r²SCAN with HSE06 band edges predicts that S vacancy in CuGePS (R3m) (in the growth that favours it most) (remark: further charges may be stable) has an energy of formation for net charge 0 with the electron chemical potential at the VBM of 0.76 eV. r²SCAN with HSE06 band edges gives Cu on Ge's site in monoclinic Cu2GeS3 (Cc) (in the growth that favours it most) (remark: further charges may be stable) an energy of formation for net charge 0 with the electron chemical potential at the VBM of 1.82 eV, an energy of formation for net charge -1 with the electron chemical potential at the VBM of 2.06 eV, an energy of formation for net charge -2 with the electron chemical potential at the VBM of 2.63 eV and an energy of formation for net charge -3 with the electron chemical potential at the VBM of 4.25 eV. r²SCAN+rVV10 with HSE06 band edges gives the Li_Hg defect in ordered Hg0.5Cd0.5S (Pna21, orthorhombic) (under the most favorable growth conditions for the defect) (remark: further charges may be stable) an energy of formation for net charge +1 with the electron chemical potential at the VBM of 0.74 eV and an energy of formation for net charge -1 with the electron chemical potential at the VBM of 1.00 eV. r²SCAN with HSE06 band edges gives the Pt_Si defect in quartz (silicon(IV) oxide) (P3221, trigonal) (under the most favorable growth conditions for the defect) an energy of formation for net charge -4 with the electron chemical potential at the VBM of 29.41 eV. r²SCAN with HSE06 band edges predicts that the V_Al defect in AlCa3N3 (P21/c, monoclinic) (under the most favorable growth conditions for the defect) (remark: further charges may be stable) has an energy of formation for net charge -3 with the electron chemical potential at the VBM of 9.28 eV. r²SCAN+rVV10 with HSE06 band edges gives the Se_S defect in 3R-molybdenum sulfoselenide (under the most favorable growth conditions for the defect) an energy of formation for net charge 0 with the electron chemical potential at the VBM of 0.01 eV. r²SCAN with HSE06 band edges gives the Co_Si defect in 3C-carborundum (under the most favorable growth conditions for the defect) an energy of formation for net charge +1 with the electron chemical potential at the VBM of 2.36 eV, an energy of formation for net charge 0 with the electron chemical potential at the VBM of 3.78 eV, an energy of formation for net charge -1 with the electron chemical potential at the VBM of 5.63 eV and an energy of formation for net charge -2 with the electron chemical potential at the VBM of 7.94 eV. r²SCAN+rVV10 with HSE06 band edges predicts that the S_As defect in InAsS3 (Pnma, orthorhombic) (under the most favorable growth conditions for the defect) has an energy of formation for net charge +1 with the electron chemical potential at the VBM of 0.20 eV, an energy of formation for net charge 0 with the electron chemical potential at the VBM of 0.92 eV and an energy of formation for net charge -1 with the electron chemical potential at the VBM of 1.73 eV.